Crystal	Symmetry	Case	Functional	Remark	Formation energy [eV per atom]
Cd4SeS3	Cmmm	-	DFT-PBEsol	-	-0.51
ordered ZrBr₂.₅Cl₀.₅	Amm2	-	DFT-PBEsol	doubtful: it includes the strain energy of another functional's geometry	-1.64
GaAsS₄	I4̄	-	DFT-PBEsol	-	-0.27
La₂NiSb	Pnma	-	hybrid DFT (HSE06)	-	-0.93
TiWNiAl5	P2	-	DFT-PBEsol	-	-0.27
BaHfP₂	P4/nmm	-	DFT-PBEsol	-	-1.11
PdAu5In2	Pmm2	-	DFT-PBEsol	-	-0.21
Cd2SeTe	Pmmn	-	DFT-PBEsol	-	-0.35
SnSc2Te4	I-4m2	-	vdW-DF-cx	-	-0.88
Hf₂ZrCo₄Ge₂Si₂	Immm	-	DFT (r2SCAN)	-	-0.70
Y₅Ti₃N₈	I4/mmm	C2/m-ordered, unlike-pair fraction 58%	DFT (r2SCAN)	-	-1.75
Sn3Ge2Pb7	P3m1	-	PET-OMat-S (machine-learned potential)	-	0.22